r2SCAN meta-GGA run on PdAg5Au2 [Cm, No. 8] finished: colour parameter L* = 85, CIE 1976 a* coordinate = 0.00, CIE 1976 b* coordinate = 11, CIELAB chroma C* = 11